Computed values

At the DFT-r2SCAN level, a neutral iridium-site vacancy in Mo$_3$Ir$_2$Cu$_3$ in R32 (supercell of 32 atoms) shows a N(E) within ~0.4 eV of E$_F$ of 0.692 states/eV per atom. At the DFT (LDA) level, a (110)-oriented LiCaCoH$_6$ surface in F-43m (thickness t = 4.7 Å) shows an E$_{vac}$ − E$_{CBM}$ of 2.73 eV.